Computed values

Ag2Cu3Al2 (R3m) was studied in DFT-r2SCAN, where its unit-cell edge length a equals 2.781 Å and its length of lattice vector c equals 44.84 Å. MgCoSn (P4/nmm, no. 129) was studied in DFT-PBEsol, where its single-crystal elastic constant C13 equals 60.08 GPa, its single-crystal elastic constant C33 equals 138.6 GPa, its single-crystal elastic constant C44 equals 8.95 GPa, its largest local spin magnetic moment μ_spin equals 0.143 Bohr magnetons and its polycrystalline Poisson's ratio ν (Hill average) equals 0.356. Within HSE03, a (100)-oriented Ag₂CuPS₄ surface (I4̄, no. 82) (11.1 Å thick) is found to have a computed minimum vertical band gap of 2.746 eV. Within DFT-PBEsol, a neutral Mg monovacancy (site 3 of 3) in Mg₃Cd₂Zn₃O₈ (Pm, no. 6) (32-atom simulation cell) is found to have a net μ_spin per cell of 2 Bohr magnetons and a largest local spin magnetic moment μ_spin of 0.405 Bohr magnetons. Within r2SCAN+rVV10, the (11-20) surface of PbSnSSe (R3m) (10.5 Å film) (remark: doubtful: the cells may differ in a second way, such as a distortion that only some of them made, so their differences needn't come from the stated change) is found to have an E_vac − E_VBM of 4.4 eV. Within DFT-r2SCAN, PbGeTe₆ (P4/mmm, no. 123) is found to have a DOS within ~0.4 eV of E_F of 0.406 states/eV per atom and a mixing enthalpy with respect to P4/mmm PbTe₃ and P4/mmm GeTe₃ of 15.97 meV/atom. Within PBEsol+DMFT, a (100)-oriented InMnF₃ surface (Ama2, no. 40) (4.1 Å thick) (remark: not the ground state) is found to have a computed VBM–CBM gap of 4.0 eV. Within DFT-PBEsol, CaTl₂PbBr₆ (R3, no. 146) is found to have an average high-frequency dielectric constant of 4.223, a mean long-wavelength refractive index of 2.055 and a birefringence n_∥ − n_⊥ relative to the optic axis of -0.047. Within r2SCAN+SOC, a (110)-oriented Ba₂GaSn₆ surface (Fm3̄m, no. 225) (14.4 Å thick) is found to have a DOS within ~0.2 eV of E_F of 0.386 states/eV per atom. Co₂CuAgAl₄ (C222, no. 21) was studied in DFT-PBEsol, where its longitudinal sound speed in the polycrystalline material equals 6.360 km/s, its aggregate shear-wave velocity V_S equals 3.511 km/s and its θ_D from elastic constants equals 496.9 K. Within DFT-HSE06, a (010)-oriented BaSr₂RhO₅ surface (Immm, no. 71) (11.9 Å thick) (remark: doubtful: it includes the strain energy of another functional's geometry) is found to have a surface energy σ of 1.2 J m-2. a (001)-oriented Sr₃ZnIn surface (Cmcm, no. 63) (5.6 Å thick) was studied in DFT-PBEsol, where its work function φ equals 2.8 eV.